V4W (space group R-3m) was studied in r²SCAN, where its states at Fermi level with spin-orbit coupling equals 1.27 per eV per atom and its cohesive energy with spin-orbit coupling equals 5.26 eV/atom.
Within r²SCAN, the 121Sb Mössbauer spectrum of Ce2CuSbS5 (space group Ima2) is found to have an isomer shift against InSb (Sb) of -4.63 mm/s, a quadrupole coupling (Sb) of 10.12 mm/s, a field gradient Vzz (Sb) of -23.1 ×10²¹ V/m² and a field gradient's asymmetry (Sb) of 0.20.
Within r²SCAN, Ba5Sb2O10 (space group No. 36) is found to have an electrons per atom (filled shells, O 2p) of 5.2 and a band centre from the valence band top (filled shells, O 2p) of -2.13 eV.
TaPdPt4 (space group No. 12) was studied in r²SCAN, where its quadrupole coupling size (Pd) equals 127 MHz and its highest NQR line (Pd) equals 38.2 MHz.
Within r2SCAN shifted to the HSE06 gap, Dy2S3 (space group Pnma) is found to have a refractive index at 589 nm (along a) of 2.92, a refractive index at 589 nm (along b) of 2.91 and a refractive index at 589 nm (along c) of 3.02.
Ce4MoO10 (space group No. 166) was studied in r2SCAN+U shifted to the HSE06 gap, where its refractive index at long wavelengths equals 2.55, its electronic permittivity equals 6.52, its refractive index at 589 nm equals 2.76, its birefringence at long wavelengths equals 0.022, its birefringence at 589 nm equals 0.032 and its onset of direct absorption at 1 per μm equals 1.68 eV.
BaSrSn2Sb (space group No. 44) was studied in r2SCAN+rVV10, where its reflectance (450 nm) equals 37 %, its reflectance (550 nm) equals 39 %, its reflectance (633 nm) equals 40 % and its reflectance (650 nm) equals 40 %.
La4In5 (space group No. 193) was studied in r²SCAN, where its colour CIELAB (L*) equals 84, its colour CIELAB (a*) equals -2, its colour CIELAB (b*) equals 7 and its colour CIELAB (C*) equals 8.
La3CoSi2 (space group No. 62) was studied in r²SCAN, where its formation energy equals -0.59 eV/atom.
Within r²SCAN, Ba2Ag3In5 (space group Ibam) is found to have a mean Bader charge (Ba) of 1.27 e, a mean Bader charge (Ag) of -0.63 e and a mean Bader charge (In) of -0.13 e.
Within r²SCAN, Mg4Ni2In3 (space group No. 12) is found to have a permittivity at 633 nm (ε1) of -4.2 and a permittivity at 633 nm (ε2) of 21.
Within r2SCAN+U shifted to the HSE06 gap, Rb2Ni(SeO4)2·6H2O (space group No. 14) is found to have an onset of direct absorption at 1 per μm of 6.71 eV, a calculated onset above band gap of 1.15 eV, an onset of direct absorption at 10 per μm of 7.22 eV, a direct absorption at 589 nm of 0.00 per μm and an efficiency of an ideal solar cell 0.5 μm thick by direct absorption of 0.0 %.